{"compound": "Si hopping along Si⁰-Si³⁺-O at a Si(111)/SiO2 interface, model B (entry 28: Si-Si 2.36 Å, Si-O-Si 135°) at -2.0% strain", "method": "HSE06 hybrid DFT", "formation energy relative to the atom in crystalline Si [eV]": 3.02}